DFT results

When MgO<sub>3</sub>Sn (P4mm, no. 99) is calculated with GW (G0W0@PBE), the calculated VBM–CBM gap is 2.67 eV. When MgO3Sn (phase not stated) is measured, the optical gap is 3.38 eV (film, direct allowed, spray-deposited from 1:1 Mg:Sn solution, annealed at 500 C, Tauc plot). We ran DD-r2SCANH on C38H40Cl6N6O2S2 (P-1) (at 2 GPa) and found that its calculated VBM–CBM gap is 1.11 eV. When LiTiCoSn (F-43m) (on the lattice of LiTiRhSn) is calculated with r2SCAN meta-GGA, the calculated VBM–CBM gap is 0.70 eV. We ran HSE06 hybrid DFT on AgAlO<sub>8</sub>Se<sub>2</sub> (C2/m, no. 12) (at 2 GPa) and found that its calculated VBM–CBM gap is 3.91 eV. When Ta<sub>4</sub>Zr (I4/m, no. 87) is calculated with SG4, the calculated VBM–CBM gap is 0.00 eV. We ran evGW0@r2SCAN on BaSrAl4Se4Te4 (C222) and found that its calculated VBM–CBM gap is 3.53 eV. We ran PBEsol+DMFT on CoCuRu<sub>2</sub> (P4/mmm, no. 123) and found that its calculated VBM–CBM gap is 0.00 eV. We ran CAM-B3LYP on FLuO<sub>3</sub>Sr<sub>2</sub> (P4/nmm, no. 129) (on the lattice of Sr2ScO3F) and found that its calculated VBM–CBM gap is 7.74 eV.